* tetragonal Na$_3$SbS$_4$, neutral S vacancy (V$_\text{S}$), S-rich: r²SCAN+rVV10 defect formation energy 0.8 eV